Compound; Symmetry; Functional; Remark; Formation enthalpy [eV per atom]; experiment
Ba4Al; I4/m; r²SCAN; -; -0.08; -
HfZr3Mo2Si4; Cm; optPBE-vdW; doubtful: it includes the strain energy of another functional's geometry; -0.74; -
SmIrAl6; P4/mmm; PBEsol; not the ground state; -0.48; -
PtAg3Au3In5; P3m1; PBEsol; -; -0.04; -
CaMgTl2Al; I-4m2; optB88-vdW; -; -0.15; -
Cs2Li4Ac2BiSb3; Cm; PBEsol; -; -0.78; -
1T-SnSe2; P-3m1; rev-vdW-DF2; -; -0.34; formation enthalpy = -124.7 kJ/mol (298 K)
Ti4CuAl; P4/mmm; AM05; doubtful: it includes the strain energy of another functional's geometry; -0.18; -